First-principles data

- GaAs, Li interstitial, BTE-RTA, T = 300 K, q = +1, n_def = 1e20 cm⁻³, carrier-phonon scattering not included: PBEsol (partly with r²SCAN force constants) + T-matrix and Boltzmann transport (remark: the same calculation in r2SCAN missed its lab check on dopants that give free carriers; the defect's scattering is probably a little low) phonon frequency (below which 50% of the heat is carried) 1.5 THz, phonon mean free path (below which 50% of the heat is carried) 260 nm
- [La(SO4)(H2O)7]+ in aqueous media, capped square antiprismatic, singlet, ligand bound by 2 sulfuryl O; ligand, in any protonation state: sulfate: B3LYP-D4/C-PCM with 12 explicit outer waters mean bond length from La to the ligand's sulfuryl O 2.651 Å, mean bond length from La to water 2.693 Å, number of hydrogen bonds donated to the outer waters 13, number of hydrogen bonds accepted from the outer waters 10
- H atom transfer from adsorbed SiHI3 to the Si-terminated TaSi2(10-12) surface, leaving SiI3*: RPBE//rev-vdW-DF2 (remark: not checked against measurements) reaction energy (each species adsorbed separately) -0.89 eV
- Mo3 cluster adsorbed on clean AlN(10-10), most stable configuration found, no reaction with the surface: PBEsol (remark: the same calculation in r2SCAN+rVV10 missed its lab check) binding energy per atom against isolated adatoms (positive if bound) 1.70 eV, energy to detach one atom as an isolated adatom 2.22 eV, energy per atom relative to the bulk metal 2.48 eV, binding energy per atom against free atoms (positive if bound) 4.64 eV
- t-phase ZrO2 (P42/nmc) with 3.12% Sr (cation-site basis) and 1.56% compensating O vacancies (O-site basis), film constrained in plane to the (111) net of the polar phase, biaxially strained by +2%, own lowest-energy orientation, alloy modeled by one Zr31SrO63 SQS: HSE06 on r²SCAN+rVV10 geometries (remark: not checked against measurements; the tetragonal cell is distorted, and is tetragonal only on average) calculated band gap (counting any defect levels) 5.23 eV
- gas-phase dissociative ionization e⁻ + ZnCl2(PMe3) → ZnCl(PMe3)⁺ + Cl + 2 e⁻: ωB97M-V//ωB97X-D3(BJ) (remark: not checked against measurements) thermochemical threshold energy at 0 K 9.97 eV
- aq. reaction producing GeHF2(GeH3) + H2 from HF + GeH2F(GeH3), 1 M in pure H2O, no dissociation, no explicit solvent waters: PBE0-D3(BJ)/SMD//B3LYP-D4 (remark: checked against only a few measurements; the continuum hydrates HF too weakly) Gibbs energy of reaction at 25 °C -36.1 kJ/mol
- zinc blende GaN with Nd on 8.33% of the cation sites, stress-free, one quasi-random Ga44Nd4N48 cell: r2SCAN (remark: the same calculation in HSE06 missed its lab check; 4f levels left out) calculated band gap (counting any defect levels) 2.07 eV
- Si, Mo interstitial, neutral defects at 1e20 cm⁻³: PBEsol (partly with r²SCAN force constants) + T-matrix and Boltzmann transport (remark: the same calculation in r2SCAN missed its lab check; from a small supercell, whose images affect the defect strongly) mean phonon-defect scattering rate from the force-constant change alone (1 THz) 0.029 ns⁻¹, mean phonon-defect scattering rate from the force-constant change alone (1.5 THz) 0.20 ns⁻¹, mean phonon-defect scattering rate from the force-constant change alone (2 THz) 1.0 ns⁻¹, mean phonon-defect scattering rate from the force-constant change alone (3 THz) 86 ns⁻¹, mean phonon-defect scattering rate from the force-constant change alone (4 THz) 130 ns⁻¹, mean phonon-defect scattering rate from the force-constant change alone (6 THz) 160 ns⁻¹
- vacancy-compensated Ba-doped ZrO2 in the antipolar Pbca structure, 3.12% Ba on cation sites, 1.56% V_O on O sites, film constrained in plane to the (111) net of the polar phase, biaxially strained by 0%, own lowest-energy orientation, alloy modeled by one Zr31BaO63 SQS: HSE06 on r²SCAN+rVV10 geometries (remark: not checked against measurements) calculated band gap (counting any defect levels) 5.34 eV
- ZnO (P63mc) with Sb on 2.08% of the Zn sites (8.8×10²⁰ cm⁻³), periodic array of neutral dopants, at the undoped r2SCAN lattice, site symmetry 3m, no spin-orbit coupling: r2SCAN (remark: not checked against measurements; another form is close in energy, and other methods may prefer it) calculated mean energy of the impurity band in the gap (above the valence band edge) 0.26 eV, calculated bottom of the impurity band in the gap (above the valence band edge) 0.14 eV, calculated top of the impurity band in the gap (above the valence band edge) 0.33 eV, filling of the impurity band in the gap 100 %, share on Sb of the impurity band in the gap 18 %, share on Sb's neighbors of the impurity band in the gap 48 %
- the gas-phase dissociative ionization e⁻ + W(NtBu) → W⁺ + NtBu + 2 e⁻: ωB97M-V//ωB97X-D3(BJ) (remark: not checked against measurements) thermochemical threshold energy at 0 K 12.94 eV
- cyclo[CCCHCHCHCH](ads) → CCHCHCHCHC(ads) on Ru(10-15): RPBE//rev-vdW-DF2 (remark: not checked against measurements) reaction energy (each species adsorbed separately) -0.60 eV
- low-density a-InGaZnO4 (ρ = 5.53 g/cm³), In atom (bonded to 5 O; to 6 O without the defect; 2.45 Å from the defect) at an O vacancy holding one H (charge +1; as H on metal; the missing O was bonded to 3 In and 1 Zn; nearest metals In at 1.8 Å, In at 2.5 Å, In at 2.8 Å, In at 2.9 Å and Zn at 3.0 Å): HSE06 on r²SCAN geometries (remark: such values missed their lab check, which had only other elements; a learned potential made the glass; the sign means little, as η is near 1) quadrupole coupling C_Q of ¹¹⁵In 284 MHz
- gaseous WCl2, name: tungsten dichloride: r²SCAN-D4//ωB97X-D3(BJ) (remark: a ground state's spin is unsure) electronic energy of the triplet relative to the quintet 0.61 eV
- amorphous InGaZnO_x (In/Ga/Zn molar ratio 1/3/2), O atom (of a hydroxyl; neighbours Ga at 1.97 Å (which has 4 O), Zn at 2.00 Å (4 O), Zn at 2.08 Å (4 O); H at 1.013 Å; 1.01 Å from the defect) at interstitial H (charge +1; as a hydroxyl; nearest metals Ga at 2.5 Å, Zn at 2.6 Å, Zn at 2.6 Å, Zn at 2.7 Å and Zn at 2.7 Å): LAK with a full core hole on r²SCAN geometries (remark: such values missed their lab check; a learned potential made the glass) shift of the onset of the O K-edge absorption (relative to the same atom without the defect) 2.17 eV, shift of the centroid of the O K-edge absorption (relative to the same atom without the defect) 1.14 eV
- isolated ZnO(0001) slab of 6 cation planes built from the P6_3mc wurtzite phase, 2×2 surface unit cell (36 Å²) with 2 each of NH2⁻ and H⁺ adsorbed on the positive and negative sides, respectively: one-shot HSE06 on r²SCAN+rVV10 orbitals and geometries (remark: not checked against measurements; sensitive to the arrangement of H; the k-mesh can miss a band edge) ionisation energy (polarization's positive face) 5.68 eV, ionisation energy (polarization's negative face) 5.88 eV, electron affinity (polarization's positive face) 2.94 eV, electron affinity (polarization's negative face) 3.14 eV, calculated band gap (counting any surface states) 2.74 eV
- In-Zn-O in the amorphous phase (In:Zn at. ratio 1:2), In atom (neighbours O at 2.13, 2.13, 2.17, 2.20, 2.25 and 2.35 Å; nearest metal Zn at 3.11 Å; 5.24 Å from the defect) at an O vacancy holding one H (charge 0; as H on metal; the missing O was bonded to 3 Zn; nearest metals Zn at 1.6 Å, Zn at 1.7 Å, Zn at 2.8 Å, Zn at 3.1 Å and In at 3.2 Å): LAK on r²SCAN geometries (remark: not checked against measurements; a learned potential made the glass; the isotropic part lacks core polarization; this form is never the stable one in HSE06) isotropic ¹¹⁵In hyperfine coupling 21.1 MHz, principal ¹¹⁵In hyperfine value (smallest in size) 20.4 MHz, principal ¹¹⁵In hyperfine value (middle in size) 20.4 MHz, principal ¹¹⁵In hyperfine value (largest in size) 22.4 MHz
- Pd at the coincidence interface of Cu(111) with Si-terminated 3C-SiC(111), one solute atom per 0.72 nm², matched at 13:9 surface cells, rotated by 13.9°, SiC strained by -1.4% and -1.4%: RPBE (remark: the same calculation in r2SCAN missed its lab check; an idealized interface, with no sites tried inside the SiC; the conductor would break within itself first; includes a transfer of charge that parted faces wouldn't have) Rice-Wang change in the work of separation per solute atom (negative if embrittling) (solute on the SiC fracture surface) -0.44 eV
- the reactant complex of the gas-phase ligand exchange MoO2Br2 + AlCl3 → MoO2BrCl + AlBrCl2, singlet: ωB97X-D3(BJ) entropy at 298 K and 1 bar relative to the separated reactants -172.2 J/(mol K), O-Al distance (additional bond between the two reactants) 1.86 Å, O-Al Mayer bond order (additional bond between the two reactants) 0.63, total Hirshfeld charge on the first reactant's atoms 0.21 e
- TiRe in Pm-3m, No. 221: PBEsol (remark: not checked against measurements) Fermi surface area summed over both spins 49.5 Å⁻², mean Fermi velocity 7.93 ×10⁵ m/s, density of states at the Fermi level 0.651 states/(eV atom)
- pristine Pt(111), ordered monolayer of the thiol C4H10S (R-SH → RS* + ½ H2, R = butyl), packing density 4.28 molecules/nm², 2 per supercell: rev-vdW-DF2 (remark: this kind of calculation missed its lab check; such tilts were far too large) mean tilt of the tails from the surface normal 41.5 degrees
- monoclinic HfO2 in P21/c, No. 14, Ag interstitial, total spin moment of 0 μB in the +1 charge state and 1 μB in the 0 charge state: DD-r²SCAN (remark: one charge is never the lowest (negative U); the host also self-traps holes; such values missed their lab check) emission width at 0 K (hole capture at charge 0) 0.53 eV
- wurtzite InN in P63mc, interstitial W, with the pure elements as reservoirs: rev-vdW-DF2 with HSE06 band edges (remark: an unsure finite-size correction; a lower state may be missing; the guest may have taken a host atom's site; not checked against measurements) formation energy with Fermi level in mid gap 1.30 eV, most stable charge with Fermi level in mid gap 6 e